Calculated properties

With HISS, we obtain for C substituting for O near the a-SiO2/a-InGaZnO4 interface (within non-crystalline InGaZnO4, 6.7 Å from interface no. 2) (remark: one site in one model; a metastable level in HSE06; the glass itself may hold the carrier; includes a wider rearrangement of the stack; an unsure charge correction; the same calculation in HSE06 missed its lab check) a trap energy ET − EV for the +5/+4 transition, with respect to the a-InGaZnO4 valence band of 0.83 eV.